Relaxed structures from a DFT study of an adlayer of EtCp on Al/Ru-terminated RuAl(110)

They can include metastable forms and reference structures, such as a clean host or a free molecule. Learned potentials proposed many of the starting structures, and made any amorphous part.

A slab (Al32C7H9Ru32), relaxed in rev-vdW-DF2 with the first 32 atoms held:
80
Lattice="10.3674 0 0 -3.4558 9.7744 0 0 0 25" pbc="T T F"
Ru 0.864 1.222 6
Al 3.456 1.222 6
Ru 6.048 1.222 6
Al 8.639 1.222 6
Al 0 3.665 6
Ru 2.592 3.665 6
Al 5.184 3.665 6
Ru 7.776 3.665 6
Ru -0.864 6.109 6
Al 1.728 6.109 6
Ru 4.32 6.109 6
Al 6.912 6.109 6
Al -1.728 8.553 6
Ru 0.864 8.553 6
Al 3.456 8.553 6
Ru 6.048 8.553 6
Al 0 0 8.116
Ru 2.592 0 8.116
Al 5.184 0 8.116
Ru 7.776 0 8.116
Ru -0.864 2.444 8.116
Al 1.728 2.444 8.116
Ru 4.32 2.444 8.116
Al 6.912 2.444 8.116
Al -1.728 4.887 8.116
Ru 0.864 4.887 8.116
Al 3.456 4.887 8.116
Ru 6.048 4.887 8.116
Ru -2.592 7.331 8.116
Al 0 7.331 8.116
Ru 2.592 7.331 8.116
Al 5.184 7.331 8.116
Ru 0.855 1.223 10.204
Al 3.447 1.223 10.202
Ru 6.052 1.231 10.208
Al 8.631 1.196 10.186
Al 0.008 3.671 10.224
Ru 2.584 3.665 10.194
Al 5.184 3.679 10.212
Ru 7.786 3.654 10.21
Ru -0.86 6.094 10.199
Ru 4.307 6.134 10.233
Al 6.916 6.092 10.202
Ru 6.06 8.543 10.21
Al -1.714 8.55 10.213
Ru 0.885 8.552 10.23
Al 1.734 6.127 10.263
Al 3.469 8.574 10.278
Ru 2.575 0.029 12.302
Al 5.18 0.04 12.26
Al 6.865 2.447 12.338
Ru 9.459 2.382 12.268
Al 1.68 2.451 12.324
Ru 4.274 2.459 12.29
Al -1.699 4.843 12.341
Ru 0.859 4.875 12.348
Al 3.455 4.894 12.282
Ru 6.076 4.889 12.306
Al -0.02 7.319 12.297
Al 5.192 7.346 12.285
Ru 7.786 7.286 12.292
Al -3.433 9.735 12.328
Ru 7.807 0.013 12.487
Ru 2.572 7.378 12.546
H 1.065 4.733 14.42
C 3.891 7.268 14.416
C 4.507 8.646 14.418
C 2.163 8.76 14.384
C 3.412 9.586 14.434
H 4.472 6.397 14.74
C 2.463 7.369 14.665
H 1.194 9.183 14.679
H 6.894 0.731 15.024
H 5.437 8.826 14.961
H 2.637 4.601 15.278
C 1.621 5.016 15.356
H 0.568 6.888 15.505
C 1.607 6.52 15.572
H 1.092 4.491 16.166
H 1.941 6.731 16.608

A slab (Al32C7H9Ru32), relaxed in rev-vdW-DF2 with the first 32 atoms held:
80
Lattice="10.3674 0 0 -3.4558 9.7744 0 0 0 25" pbc="T T F"
Ru 0.864 1.222 6
Al 3.456 1.222 6
Ru 6.048 1.222 6
Al 8.639 1.222 6
Al 0 3.665 6
Ru 2.592 3.665 6
Al 5.184 3.665 6
Ru 7.776 3.665 6
Ru -0.864 6.109 6
Al 1.728 6.109 6
Ru 4.32 6.109 6
Al 6.912 6.109 6
Al -1.728 8.553 6
Ru 0.864 8.553 6
Al 3.456 8.553 6
Ru 6.048 8.553 6
Al 0 0 8.116
Ru 2.592 0 8.116
Al 5.184 0 8.116
Ru 7.776 0 8.116
Ru -0.864 2.444 8.116
Al 1.728 2.444 8.116
Ru 4.32 2.444 8.116
Al 6.912 2.444 8.116
Al -1.728 4.887 8.116
Ru 0.864 4.887 8.116
Al 3.456 4.887 8.116
Ru 6.048 4.887 8.116
Ru -2.592 7.331 8.116
Al 0 7.331 8.116
Ru 2.592 7.331 8.116
Al 5.184 7.331 8.116
Ru 0.861 1.24 10.189
Al 3.452 1.22 10.205
Ru 6.055 1.203 10.231
Al -0.004 3.672 10.216
Ru 2.587 3.659 10.192
Al 5.194 3.659 10.225
Ru 7.782 3.671 10.204
Ru -0.863 6.115 10.21
Al 1.739 6.118 10.195
Ru 4.323 6.102 10.2
Al 6.915 6.101 10.221
Ru 0.862 8.541 10.209
Al -1.733 8.563 10.211
Ru 6.033 8.557 10.232
Al 8.624 1.21 10.253
Al 3.446 8.534 10.279
Al 0.005 0.04 12.28
Ru 2.572 0.033 12.304
Ru 4.285 2.429 12.294
Ru -0.846 2.478 12.317
Al 1.706 2.482 12.33
Al 6.922 2.453 12.296
Al -1.7 4.894 12.34
Ru 0.887 4.933 12.283
Al 3.467 4.867 12.274
Ru -2.564 7.334 12.293
Al 5.179 7.304 12.251
Al 0.004 7.364 12.339
Al 1.709 9.748 12.263
Ru 6.076 4.875 12.351
Ru 2.617 7.292 12.505
Ru 4.306 9.761 12.518
H 5.305 4.943 14.275
C 3.815 7.491 14.427
C 2.581 8.264 14.44
C 4.922 8.526 14.363
C 2.964 9.711 14.427
C 7.839 0.063 14.633
H 5.95 8.269 14.643
H 5.716 0.719 14.73
H 8.365 0.902 15.088
H 1.732 7.942 15.052
C 5.276 5.511 15.257
H 3.112 5.652 15.29
H 6.18 6.128 15.334
C 3.987 6.316 15.378
H 5.325 4.725 16.024
H 3.96 6.736 16.406

A slab (Al32C7H9Ru32), relaxed in rev-vdW-DF2 with the first 32 atoms held:
80
Lattice="10.3674 0 0 -3.4558 9.7744 0 0 0 25" pbc="T T F"
Ru 0.864 1.222 6
Al 3.456 1.222 6
Ru 6.048 1.222 6
Al 8.639 1.222 6
Al 0 3.665 6
Ru 2.592 3.665 6
Al 5.184 3.665 6
Ru 7.776 3.665 6
Ru -0.864 6.109 6
Al 1.728 6.109 6
Ru 4.32 6.109 6
Al 6.912 6.109 6
Al -1.728 8.553 6
Ru 0.864 8.553 6
Al 3.456 8.553 6
Ru 6.048 8.553 6
Al 0 0 8.116
Ru 2.592 0 8.116
Al 5.184 0 8.116
Ru 7.776 0 8.116
Ru -0.864 2.444 8.116
Al 1.728 2.444 8.116
Ru 4.32 2.444 8.116
Al 6.912 2.444 8.116
Al -1.728 4.887 8.116
Ru 0.864 4.887 8.116
Al 3.456 4.887 8.116
Ru 6.048 4.887 8.116
Ru -2.592 7.331 8.116
Al 0 7.331 8.116
Ru 2.592 7.331 8.116
Al 5.184 7.331 8.116
Ru 0.85 1.219 10.194
Al 3.45 1.233 10.213
Ru 6.051 1.216 10.208
Al 8.639 1.222 10.22
Ru 2.583 3.686 10.232
Al 5.188 3.656 10.204
Ru 7.778 3.652 10.194
Ru -0.841 6.108 10.232
Ru 4.329 6.11 10.209
Al 6.924 6.107 10.213
Al 3.443 8.536 10.188
Al -1.738 8.553 10.204
Ru 0.861 8.562 10.209
Ru 6.04 8.554 10.208
Al 0.013 3.682 10.254
Al 1.743 6.131 10.276
Ru 2.545 0.007 12.296
Al 5.139 0.007 12.333
Al 10.319 0.006 12.339
Al 1.717 2.434 12.287
Ru 4.346 2.442 12.303
Al 6.932 2.401 12.339
Ru 9.488 2.423 12.32
Ru 6.07 4.846 12.297
Al 3.482 4.904 12.271
Al 8.635 4.874 12.286
Al 5.204 7.291 12.334
Al 0.008 7.359 12.273
Ru 7.765 7.355 12.303
Ru 4.279 9.717 12.278
Ru 0.882 4.908 12.524
Ru 2.607 7.356 12.492
C 2.257 4.877 14.395
C 0.379 6.183 14.392
C 2.735 6.302 14.427
C 1.55 7.127 14.423
C 0.829 4.826 14.637
H 2.91 4.052 14.704
H -0.621 6.509 14.704
H 3.626 6.566 15
H 1.486 8.056 14.992
H 0.513 2.788 15.208
H -0.959 3.765 15.162
C 0.107 3.785 15.45
C 0.238 4.055 16.956
H -0.192 5.032 17.219
H 1.294 4.056 17.265
H -0.287 3.283 17.536

A slab (Al32C7H9Ru32), relaxed in rev-vdW-DF2 with the first 32 atoms held:
80
Lattice="10.3674 0 0 -3.4558 9.7744 0 0 0 25" pbc="T T F"
Ru 0.864 1.222 6
Al 3.456 1.222 6
Ru 6.048 1.222 6
Al 8.639 1.222 6
Al 0 3.665 6
Ru 2.592 3.665 6
Al 5.184 3.665 6
Ru 7.776 3.665 6
Ru -0.864 6.109 6
Al 1.728 6.109 6
Ru 4.32 6.109 6
Al 6.912 6.109 6
Al -1.728 8.553 6
Ru 0.864 8.553 6
Al 3.456 8.553 6
Ru 6.048 8.553 6
Al 0 0 8.116
Ru 2.592 0 8.116
Al 5.184 0 8.116
Ru 7.776 0 8.116
Ru -0.864 2.444 8.116
Al 1.728 2.444 8.116
Ru 4.32 2.444 8.116
Al 6.912 2.444 8.116
Al -1.728 4.887 8.116
Ru 0.864 4.887 8.116
Al 3.456 4.887 8.116
Ru 6.048 4.887 8.116
Ru -2.592 7.331 8.116
Al 0 7.331 8.116
Ru 2.592 7.331 8.116
Al 5.184 7.331 8.116
Ru 0.86 1.237 10.195
Al 3.451 1.228 10.207
Ru 6.055 1.203 10.231
Al 0.002 3.67 10.223
Ru 2.588 3.67 10.206
Al 5.19 3.652 10.212
Ru 7.789 3.667 10.197
Ru -0.859 6.108 10.207
Al 1.742 6.122 10.191
Ru 4.327 6.098 10.203
Al 6.922 6.108 10.202
Ru 0.861 8.548 10.205
Al -1.738 8.559 10.214
Ru 6.027 8.557 10.237
Al 8.624 1.206 10.255
Al 3.443 8.532 10.279
Al -0.002 0.02 12.296
Ru 2.563 0.045 12.302
Ru -0.846 2.464 12.321
Al 1.708 2.492 12.343
Ru 4.295 2.453 12.303
Al 6.928 2.451 12.301
Al -1.683 4.881 12.339
Al 3.495 4.883 12.316
Ru 6.093 4.879 12.294
Ru 0.898 4.953 12.29
Al 5.164 7.298 12.268
Ru 7.779 7.307 12.298
Al -0.028 7.382 12.314
Al 1.695 9.767 12.268
Ru 2.575 7.304 12.488
Ru 4.285 9.753 12.521
C 3.746 7.486 14.393
C 4.861 8.497 14.384
C 2.898 9.674 14.397
C 2.496 8.217 14.474
C 7.771 0.033 14.635
H 5.649 0.681 14.707
H 5.879 8.226 14.683
H 0.849 5.869 14.771
H 3.893 6.542 14.924
H 8.283 0.87 15.109
H 0.46 8.366 15.149
C 1.397 7.868 15.465
C 1.143 6.383 15.707
H 2.036 5.873 16.096
H 0.33 6.245 16.434
H 1.674 8.338 16.431

A slab (Al32C7H9Ru32), relaxed in rev-vdW-DF2 with the first 32 atoms held:
80
Lattice="10.3674 0 0 -3.4558 9.7744 0 0 0 25" pbc="T T F"
Ru 0.864 1.222 6
Al 3.456 1.222 6
Ru 6.048 1.222 6
Al 8.639 1.222 6
Al 0 3.665 6
Ru 2.592 3.665 6
Al 5.184 3.665 6
Ru 7.776 3.665 6
Ru -0.864 6.109 6
Al 1.728 6.109 6
Ru 4.32 6.109 6
Al 6.912 6.109 6
Al -1.728 8.553 6
Ru 0.864 8.553 6
Al 3.456 8.553 6
Ru 6.048 8.553 6
Al 0 0 8.116
Ru 2.592 0 8.116
Al 5.184 0 8.116
Ru 7.776 0 8.116
Ru -0.864 2.444 8.116
Al 1.728 2.444 8.116
Ru 4.32 2.444 8.116
Al 6.912 2.444 8.116
Al -1.728 4.887 8.116
Ru 0.864 4.887 8.116
Al 3.456 4.887 8.116
Ru 6.048 4.887 8.116
Ru -2.592 7.331 8.116
Al 0 7.331 8.116
Ru 2.592 7.331 8.116
Al 5.184 7.331 8.116
Ru 0.874 1.227 10.196
Al 3.454 1.227 10.217
Ru 6.042 1.226 10.205
Al 8.643 1.206 10.211
Ru 7.778 3.649 10.197
Al 0.011 3.67 10.211
Ru 2.594 3.669 10.215
Al 5.194 3.681 10.195
Ru -0.886 6.115 10.231
Al 1.715 6.108 10.224
Ru 4.313 6.103 10.21
Ru 6.06 8.533 10.231
Ru 0.867 8.569 10.187
Al 3.456 8.56 10.206
Al 6.899 6.089 10.28
Al -1.739 8.541 10.255
Al 8.615 4.851 12.237
Al 0.022 0.006 12.294
Ru 2.616 0.03 12.319
Al 5.167 0.041 12.337
Ru 7.753 0.006 12.305
Ru -0.834 2.423 12.29
Al 1.766 2.439 12.342
Al 6.938 2.436 12.32
Ru 4.351 2.496 12.281
Ru 0.869 4.856 12.332
Al 3.44 4.926 12.34
Al 5.164 7.317 12.265
Al 0.008 7.363 12.266
Ru 2.576 7.375 12.295
Ru 6.056 4.867 12.499
Ru 7.77 7.318 12.524
H -0.066 5.039 14.27
C 7.206 5.081 14.423
C 5.981 5.854 14.441
C 6.397 7.293 14.412
C -2.011 6.059 14.463
C -2.554 7.381 14.652
H 5.711 8.094 14.704
H 7.284 4.134 14.959
H 5.113 5.546 15.028
C -0.642 5.699 14.992
H -0.048 6.623 15.09
H -2.022 8.218 15.105
H -1.15 3.956 16.211
C -0.685 4.946 16.325
H 0.335 4.795 16.706
H -1.258 5.512 17.075

A slab (Al32C14H18Ru32), relaxed in rev-vdW-DF2 with the first 32 atoms held:
96
Lattice="10.3674 0 0 -3.4558 9.7744 0 0 0 25" pbc="T T F"
Ru 0.864 1.222 6
Al 3.456 1.222 6
Ru 6.048 1.222 6
Al 8.639 1.222 6
Al 0 3.665 6
Ru 2.592 3.665 6
Al 5.184 3.665 6
Ru 7.776 3.665 6
Ru -0.864 6.109 6
Al 1.728 6.109 6
Ru 4.32 6.109 6
Al 6.912 6.109 6
Al -1.728 8.553 6
Ru 0.864 8.553 6
Al 3.456 8.553 6
Ru 6.048 8.553 6
Al 0 0 8.116
Ru 2.592 0 8.116
Al 5.184 0 8.116
Ru 7.776 0 8.116
Ru -0.864 2.444 8.116
Al 1.728 2.444 8.116
Ru 4.32 2.444 8.116
Al 6.912 2.444 8.116
Al -1.728 4.887 8.116
Ru 0.864 4.887 8.116
Al 3.456 4.887 8.116
Ru 6.048 4.887 8.116
Ru -2.592 7.331 8.116
Al 0 7.331 8.116
Ru 2.592 7.331 8.116
Al 5.184 7.331 8.116
Ru 0.856 1.23 10.237
Al 3.451 1.219 10.212
Ru 6.05 1.216 10.173
Ru 2.58 3.671 10.196
Al 5.186 3.671 10.199
Ru 7.795 3.655 10.227
Ru -0.861 6.103 10.173
Ru 4.312 6.117 10.237
Al 6.907 6.106 10.212
Ru 0.884 8.543 10.227
Al -1.725 8.559 10.2
Ru 6.036 8.559 10.196
Al 8.65 1.229 10.282
Al 0.002 3.662 10.272
Al 1.739 6.116 10.282
Al 3.458 8.549 10.271
Al 5.187 0.033 12.239
Al -1.725 4.921 12.239
Al 10.305 0.003 12.3
Al 1.754 2.434 12.279
Al 6.933 2.379 12.254
Ru 4.34 2.471 12.277
Al 3.393 4.889 12.3
Ru 6.031 4.863 12.309
Al 0.022 7.266 12.254
Al 5.211 7.32 12.278
Ru -2.571 7.359 12.278
Ru -0.88 9.752 12.31
Ru 0.804 4.829 12.451
Ru 4.26 9.715 12.451
Ru -0.851 2.469 12.551
Ru 2.606 7.355 12.551
H 6.95 4.674 14.235
H 0.046 9.579 14.245
C 0.517 2.501 14.433
C 0.949 3.935 14.44
C -0.267 4.72 14.427
C 3.975 7.393 14.434
C 4.4 8.829 14.441
C 3.18 9.607 14.425
C 8.941 3.755 14.488
C 2.025 8.636 14.485
H 1.196 1.693 14.724
C 9.468 2.427 14.677
H 4.659 6.588 14.724
C 2.559 7.311 14.676
H 6.561 0.787 14.951
C 7.573 4.13 15.013
H 1.832 4.232 15.013
H -0.335 5.674 14.954
C 0.656 9.003 15.01
H 5.28 9.13 15.016
H 8.929 1.605 15.149
H 2.025 6.486 15.149
H 7.017 3.203 15.233
H 0.091 8.074 15.194
H 8.008 6.036 15.979
H 4.561 1.093 16.051
C 7.61 5.043 16.24
C 4.147 0.097 16.27
H 6.595 5.186 16.639
H 3.13 0.237 16.664
H 8.24 4.617 17.036
H 1.307 9.406 17.055

A slab (Al32C14H18Ru32), relaxed in rev-vdW-DF2 with the first 32 atoms held:
96
Lattice="10.3674 0 0 -3.4558 9.7744 0 0 0 25" pbc="T T F"
Ru 0.864 1.222 6
Al 3.456 1.222 6
Ru 6.048 1.222 6
Al 8.639 1.222 6
Al 0 3.665 6
Ru 2.592 3.665 6
Al 5.184 3.665 6
Ru 7.776 3.665 6
Ru -0.864 6.109 6
Al 1.728 6.109 6
Ru 4.32 6.109 6
Al 6.912 6.109 6
Al -1.728 8.553 6
Ru 0.864 8.553 6
Al 3.456 8.553 6
Ru 6.048 8.553 6
Al 0 0 8.116
Ru 2.592 0 8.116
Al 5.184 0 8.116
Ru 7.776 0 8.116
Ru -0.864 2.444 8.116
Al 1.728 2.444 8.116
Ru 4.32 2.444 8.116
Al 6.912 2.444 8.116
Al -1.728 4.887 8.116
Ru 0.864 4.887 8.116
Al 3.456 4.887 8.116
Ru 6.048 4.887 8.116
Ru -2.592 7.331 8.116
Al 0 7.331 8.116
Ru 2.592 7.331 8.116
Al 5.184 7.331 8.116
Ru 0.856 1.23 10.237
Al 3.451 1.219 10.212
Ru 6.05 1.216 10.173
Ru 2.58 3.671 10.196
Al 5.186 3.672 10.2
Ru 7.795 3.655 10.227
Ru -0.862 6.103 10.173
Ru 4.312 6.117 10.237
Al 6.907 6.106 10.212
Ru 0.884 8.542 10.227
Al -1.725 8.559 10.2
Ru 6.036 8.559 10.196
Al 8.65 1.229 10.282
Al 0.002 3.662 10.271
Al 1.738 6.116 10.282
Al 3.458 8.549 10.271
Al 5.187 0.033 12.238
Al -1.725 4.92 12.238
Al 10.305 0.002 12.3
Al 1.755 2.433 12.278
Al 6.933 2.379 12.253
Ru 4.34 2.471 12.278
Al 3.393 4.889 12.3
Ru 6.032 4.865 12.31
Al 0.022 7.266 12.253
Al 5.211 7.321 12.278
Ru -2.572 7.358 12.278
Ru -0.879 9.752 12.31
Ru 0.803 4.828 12.451
Ru 4.26 9.716 12.451
Ru -0.851 2.467 12.551
Ru 2.605 7.355 12.551
H 6.958 4.698 14.246
H 0.051 9.59 14.247
C 0.517 2.505 14.435
C 0.941 3.942 14.442
C -0.279 4.72 14.424
C 3.974 7.392 14.434
C 4.399 8.828 14.441
C 3.179 9.607 14.424
C 8.934 3.747 14.483
C 2.024 8.635 14.483
H 1.201 1.702 14.725
C 9.468 2.423 14.676
H 4.657 6.588 14.724
C 2.558 7.311 14.676
H 6.559 0.786 14.951
C 7.564 4.113 15.007
H 1.82 4.243 15.018
H -0.355 5.674 14.95
C 0.654 9.002 15.007
H 5.278 9.129 15.017
H 8.933 1.598 15.147
H 2.023 6.486 15.148
H 6.997 3.183 15.182
H 0.085 8.073 15.179
H 4.568 1.076 16.074
H 8.017 5.966 16.068
C 4.146 0.08 16.278
C 7.598 4.969 16.275
H 3.128 0.223 16.67
H 6.579 5.11 16.667
H 8.209 4.494 17.058
H 1.299 9.375 17.06

A slab (Al32C14H18Ru32), relaxed in rev-vdW-DF2 with the first 32 atoms held:
96
Lattice="10.3674 0 0 -3.4558 9.7744 0 0 0 25" pbc="T T F"
Ru 0.864 1.222 6
Al 3.456 1.222 6
Ru 6.048 1.222 6
Al 8.639 1.222 6
Al 0 3.665 6
Ru 2.592 3.665 6
Al 5.184 3.665 6
Ru 7.776 3.665 6
Ru -0.864 6.109 6
Al 1.728 6.109 6
Ru 4.32 6.109 6
Al 6.912 6.109 6
Al -1.728 8.553 6
Ru 0.864 8.553 6
Al 3.456 8.553 6
Ru 6.048 8.553 6
Al 0 0 8.116
Ru 2.592 0 8.116
Al 5.184 0 8.116
Ru 7.776 0 8.116
Ru -0.864 2.444 8.116
Al 1.728 2.444 8.116
Ru 4.32 2.444 8.116
Al 6.912 2.444 8.116
Al -1.728 4.887 8.116
Ru 0.864 4.887 8.116
Al 3.456 4.887 8.116
Ru 6.048 4.887 8.116
Ru -2.592 7.331 8.116
Al 0 7.331 8.116
Ru 2.592 7.331 8.116
Al 5.184 7.331 8.116
Ru 0.857 1.229 10.237
Al 3.452 1.218 10.212
Ru 6.05 1.215 10.173
Ru 2.58 3.67 10.195
Al 5.187 3.671 10.2
Ru 7.796 3.655 10.227
Ru -0.861 6.103 10.173
Ru 4.312 6.116 10.237
Al 6.908 6.105 10.212
Ru 0.884 8.542 10.227
Al -1.725 8.559 10.2
Ru 6.036 8.558 10.195
Al 8.65 1.228 10.282
Al 0.002 3.661 10.272
Al 1.739 6.116 10.282
Al 3.458 8.548 10.272
Al 5.187 0.032 12.239
Al -1.724 4.919 12.239
Al 10.305 0.001 12.3
Al 1.756 2.432 12.278
Al 6.934 2.377 12.254
Ru 4.341 2.47 12.278
Al 3.394 4.888 12.3
Ru 6.033 4.863 12.31
Al 0.023 7.265 12.254
Al 5.212 7.319 12.278
Ru -2.571 7.357 12.278
Ru -0.879 9.75 12.31
Ru 0.804 4.827 12.451
Ru 4.26 9.714 12.452
Ru -0.85 2.466 12.551
Ru 2.606 7.353 12.551
H 6.96 4.686 14.249
H 0.049 9.575 14.253
C 0.522 2.499 14.433
C 0.948 3.935 14.44
C -0.271 4.715 14.427
C 3.978 7.387 14.433
C 4.402 8.824 14.441
C 3.181 9.601 14.427
C 8.941 3.745 14.487
C 2.027 8.629 14.486
H 1.204 1.694 14.721
C 9.473 2.419 14.677
H 4.662 6.583 14.721
C 2.562 7.304 14.676
H 6.562 0.78 14.953
C 7.572 4.112 15.014
H 1.829 4.235 15.014
H -0.344 5.669 14.954
C 0.658 8.993 15.014
H 5.282 9.125 15.016
H 8.938 1.595 15.148
H 2.029 6.478 15.147
H 7.009 3.183 15.201
H 0.093 8.063 15.191
H 4.566 1.073 16.072
H 8.022 5.979 16.051
C 4.151 0.076 16.281
C 7.61 4.983 16.272
H 3.133 0.214 16.677
H 6.593 5.122 16.67
H 8.229 4.52 17.057
H 1.31 9.377 17.062

A slab (Al32C14H18Ru32), relaxed in rev-vdW-DF2 with the first 32 atoms held:
96
Lattice="10.3674 0 0 -3.4558 9.7744 0 0 0 25" pbc="T T F"
Ru 0.864 1.222 6
Al 3.456 1.222 6
Ru 6.048 1.222 6
Al 8.639 1.222 6
Al 0 3.665 6
Ru 2.592 3.665 6
Al 5.184 3.665 6
Ru 7.776 3.665 6
Ru -0.864 6.109 6
Al 1.728 6.109 6
Ru 4.32 6.109 6
Al 6.912 6.109 6
Al -1.728 8.553 6
Ru 0.864 8.553 6
Al 3.456 8.553 6
Ru 6.048 8.553 6
Al 0 0 8.116
Ru 2.592 0 8.116
Al 5.184 0 8.116
Ru 7.776 0 8.116
Ru -0.864 2.444 8.116
Al 1.728 2.444 8.116
Ru 4.32 2.444 8.116
Al 6.912 2.444 8.116
Al -1.728 4.887 8.116
Ru 0.864 4.887 8.116
Al 3.456 4.887 8.116
Ru 6.048 4.887 8.116
Ru -2.592 7.331 8.116
Al 0 7.331 8.116
Ru 2.592 7.331 8.116
Al 5.184 7.331 8.116
Ru 0.855 1.231 10.196
Al 3.457 1.227 10.212
Ru 6.064 1.206 10.227
Ru 2.582 3.67 10.238
Al 5.179 3.661 10.2
Ru 7.782 3.665 10.173
Ru -0.848 6.094 10.227
Ru 4.31 6.119 10.196
Al 6.913 6.114 10.212
Al -1.733 8.548 10.2
Ru 0.87 8.553 10.173
Ru 6.038 8.557 10.237
Al 8.636 1.209 10.282
Al 0.004 3.665 10.271
Al 1.725 6.097 10.282
Al 3.46 8.552 10.271
Al 8.609 4.873 12.238
Al 1.698 9.76 12.238
Al 10.345 0.058 12.301
Al 1.747 2.422 12.278
Al 6.98 2.445 12.252
Ru 4.336 2.466 12.31
Al 3.434 4.946 12.301
Ru 6.029 4.859 12.278
Al 0.069 7.332 12.253
Al 5.203 7.309 12.278
Ru -2.575 7.354 12.31
Ru -0.883 9.747 12.278
Ru -0.828 2.52 12.451
Ru 2.628 7.408 12.451
Ru 0.846 4.867 12.551
Ru 4.302 9.754 12.551
H 4.806 1.654 14.241
H -2.102 6.541 14.241
C 0.054 2.685 14.441
C -1.087 3.576 14.425
C 1.267 3.564 14.434
C 3.506 7.574 14.442
C 2.367 8.467 14.424
C 4.72 8.451 14.435
C 6.357 0.104 14.481
C -0.555 4.988 14.483
C 7.783 0.04 14.676
H 2.252 3.187 14.724
C 0.872 4.926 14.676
H 5.705 8.073 14.724
H 1.442 8.222 14.949
C 5.557 1.275 15.005
H 0.063 1.756 15.017
H 8.357 3.329 14.951
C -1.357 6.158 15.007
H 3.513 6.645 15.019
H 8.385 0.818 15.147
H 1.472 5.705 15.148
H 6.245 2.118 15.182
H -0.668 7 15.192
H 7.401 5.115 16.046
H 3.956 0.233 16.059
C 4.756 0.959 16.27
C 8.201 5.838 16.265
H 4.284 1.873 16.661
H 7.729 6.751 16.657
H 5.404 0.539 17.055
H -1.524 5.414 17.053

A slab (Al32C21H27Ru32), relaxed in rev-vdW-DF2 with the first 32 atoms held:
112
Lattice="10.3674 0 0 -3.4558 9.7744 0 0 0 25" pbc="T T F"
Ru 0.864 1.222 6
Al 3.456 1.222 6
Ru 6.048 1.222 6
Al 8.639 1.222 6
Al 0 3.665 6
Ru 2.592 3.665 6
Al 5.184 3.665 6
Ru 7.776 3.665 6
Ru -0.864 6.109 6
Al 1.728 6.109 6
Ru 4.32 6.109 6
Al 6.912 6.109 6
Al -1.728 8.553 6
Ru 0.864 8.553 6
Al 3.456 8.553 6
Ru 6.048 8.553 6
Al 0 0 8.116
Ru 2.592 0 8.116
Al 5.184 0 8.116
Ru 7.776 0 8.116
Ru -0.864 2.444 8.116
Al 1.728 2.444 8.116
Ru 4.32 2.444 8.116
Al 6.912 2.444 8.116
Al -1.728 4.887 8.116
Ru 0.864 4.887 8.116
Al 3.456 4.887 8.116
Ru 6.048 4.887 8.116
Ru -2.592 7.331 8.116
Al 0 7.331 8.116
Ru 2.592 7.331 8.116
Al 5.184 7.331 8.116
Ru 0.87 1.216 10.218
Al -0.021 3.634 10.205
Al 5.159 3.617 10.207
Ru 7.765 3.648 10.195
Ru 2.567 3.698 10.186
Ru -0.831 6.118 10.168
Ru 4.36 6.083 10.193
Al 1.768 6.175 10.162
Ru 6.037 8.529 10.238
Ru 0.834 8.597 10.235
Ru 6.054 1.198 10.254
Al 8.644 1.205 10.291
Al 3.444 1.251 10.282
Al 6.936 6.098 10.274
Al 3.448 8.532 10.275
Al -1.746 8.554 10.278
Al -1.634 4.883 12.123
Al 1.696 2.521 12.193
Ru 0.958 4.968 12.194
Al 5.179 7.272 12.234
Al 6.884 9.743 12.219
Al 6.891 2.418 12.286
Al 3.518 4.885 12.256
Al -0.035 7.414 12.262
Al 1.703 9.773 12.288
Ru -0.868 2.586 12.417
Ru 6.01 4.805 12.375
Ru 4.203 2.405 12.51
Ru 7.788 7.112 12.524
Ru 2.588 7.302 12.456
Ru 2.483 0.054 12.552
Ru 4.328 9.739 12.583
C 8.523 4.096 14.079
C 1.665 1.49 14.234
C 7.029 3.909 14.193
C 2.826 2.467 14.334
C -1.658 5.629 14.277
C 3.819 7.347 14.309
C 4.956 8.343 14.305
H 0.635 1.831 14.418
C 2.614 8.132 14.436
C 3.989 1.621 14.495
C 6.394 5.181 14.46
H 0.49 5.745 14.537
C 7.429 6.225 14.531
C 3.056 9.567 14.481
C 2.092 0.17 14.641
C 3.517 0.208 14.586
H 5.973 8.054 14.556
H 6.647 2.998 14.673
C 4.476 9.649 14.694
H -1.213 3.534 14.786
H 1.856 4.329 14.844
H 5.881 0.574 14.884
H 3.922 6.406 14.851
H 5.475 5.259 15.044
C -0.439 6.093 15.041
H -0.398 7.195 15.003
H 0.66 9.191 15.022
H 1.814 7.77 15.09
H -1.986 9.179 15.106
H 4.787 1.984 15.16
C 2.656 3.675 15.235
H 3.584 4.269 15.2
H 7.357 7.043 15.259
H 9.698 0.775 15.502
H 8.258 1.801 15.587
C 8.614 0.765 15.693
C -0.445 5.635 16.506
H -0.44 4.539 16.592
C 2.354 3.271 16.685
H 1.409 2.711 16.758
H -1.342 6.009 17.025
H 0.442 6.017 17.035
C 8.357 0.277 17.128
H 3.153 2.629 17.086
H 2.271 4.157 17.331
H 5.265 9.02 17.262
H 7.281 0.285 17.359
H 8.869 0.918 17.861
